DFT results

With PBE+D3(BJ), we obtain for BeBrCl (Pban) (2 + 2 superlattice) a hole effective mass (harmonic mean over directions) of 2.265 m_0. With DFT-HSE06, we obtain for BaSrO4 (Amm2) (1 + 1 superlattice) a calculated energy gap of 4.09 eV. With GFN1-xTB (tight binding), we obtain for NbMoS4 (P-6m2) a volume of 17.0 A^3/atom. With DFT-HSE06, we obtain for a sheet of BiSbSe2Te (two layers, parallel, Se over Te) a calculated minimum direct energy gap of 1.088 eV. Calculations on SiGe (Pmma) (4 + 4 superlattice) with DFT-r2SCAN yield an average distance between Si and its 4 nearest neighbours of 2.381 angstrom. Calculations on ZrNbHfCN2 (Pmmn) (2 + 2 superlattice) with DFT-PBE yield a volume of 11.8 A^3/atom. Calculations on an atomically thin sheet of CrPI with DFT (LDA) yield a calculated energy gap of 0.00 eV. Calculations on Sr2ZrTiO6 (P4/mmm) (2 + 2 superlattice) with DFT-PBE yield a CBM effective mass of 0.68 m_0. Calculations on HgZnSiS4 (I-4) with PET-OMAD-S (machine-learned potential) yield an incompressibility of 41 GPa. With PET-OMAD-S (machine-learned potential), we obtain for YSc2N3 (P-3m1) an incompressibility of 187 GPa. Calculations on Li2TaNbO6 (R3) (1 + 1 superlattice) with DFT-PBEsol yield a volume of 10.5 A^3/atom. With rev-vdW-DF2, we obtain for an atomically thin sheet of TiSSe (two layers, parallel, S over Se) a calculated energy gap of 0.00 eV. Calculations on fcc Pd with revPBE (remark: doubtful) yield a density of states within about 0.4 eV of the Fermi energy of 1.711 states/eV per atom. With PET-OMat-S (machine-learned potential), we obtain for AlInGa2Sb4 (P-4m2) (1 + 1 superlattice) a single-crystal elastic constant C44 of 32.00 GPa, a polycrystalline Poisson's ratio ν (Hill average) of 0.259, a Vickers hardness predicted by an empirical model of 3.637 GPa, a longitudinal sound speed in the polycrystalline material of 3.831 km s⁻¹, a transverse elastic wave velocity in the polycrystal of 2.186 km s⁻¹ and a ΘD (elastic) of 228.7 K. Calculations on WMoCo3Ni3 (P3m1) (2 + 2 superlattice) with MACE-MPA-0 (machine-learned potential) yield a volume of 11.8 A^3/atom. Calculations on Cu2ScGaO4 (P-3m1) (1 + 1 superlattice) with DFT-PBEsol yield a CBM effective mass of 0.46 m_0. Calculations on an atomically thin sheet of InGaTe2 (two layers, turned 180°, Te over Te) with PBEsol+D3(BJ) yield a calculated minimum direct energy gap of 1.176 eV. With optB88-vdW, we obtain for an atomically thin sheet of TiSe2 (remark: doubtful: it includes the strain energy of another functional's geometry) a formation enthalpy of -1.08 eV atom⁻¹. Calculations on PdCo4 (C2/m) with MACE-MPA-0 (machine-learned potential) yield an incompressibility of 184 GPa. Calculations on TiAlW4 (Cmmm) (1 + 1 superlattice) with vdW-DF-cx (remark: doubtful: it includes the strain energy of another functional's geometry) yield a formation enthalpy of -0.01 eV atom⁻¹. With DFT-PBEsol, we obtain for LaTeF (P63mc) a static dielectric constant ε0 of 15.2. With MACE-MPA-0 (machine-learned potential), we obtain for K2Cu2MnCdS4 (P-4m2) (1 + 1 superlattice) a formation enthalpy of -0.69 eV atom⁻¹. Calculations on CoNi2Cu (P3m1) with rSCAN yield a density of states within about 0.4 eV of the Fermi energy of 0.938 states/eV per atom, a spin polarization near EF of -68.78 % and a maximum spin magnetic moment on a single atom of 2.008 μ_B. With DFT-PBE, we obtain for CoPtPdNi (Pmmm) a density of states within about 0.4 eV of the Fermi energy of 1.370 states/eV per atom, a spin polarization near EF of -64.03 % and a maximum spin magnetic moment on a single atom of 2.018 μ_B. Calculations on Cs2SnCdI6 (P4/m) with PET-OMat-S (machine-learned potential) yield a volume of 46.2 A^3/atom. With DFT-HSE06, we obtain for an atomically thin sheet of Bi2Te3 a VBM depth below vacuum of 5.74 eV. Calculations on a sheet of GeBi2SeTe3 (two layers, parallel, Se over Te) with rVV10 yield an interlayer binding energy of the bilayer of 0.254 J/m2. Calculations on Na6BiP (P-3m1) (2 + 2 superlattice) with DFT-PBEsol yield a formation enthalpy of -0.33 eV atom⁻¹. With r2SCAN+D3(BJ), we obtain for AgAu (P4/mmm) (1 + 1 superlattice) a calculated energy gap of 0.00 eV. With DFT-PBE, we obtain for Na2Bi2S3Te (Cm) a formation enthalpy of -0.68 eV atom⁻¹. Calculations on HfZrCN (P3m1) (2 + 2 superlattice) with DFT-PBE yield a density of states within about 0.4 eV of the Fermi energy of 0.248 states/eV per atom. With DFT-PBE, we obtain for Ti2TaNbSi2Ge2 (Pmm2) (2 + 2 superlattice) a volume of 16.1 A^3/atom.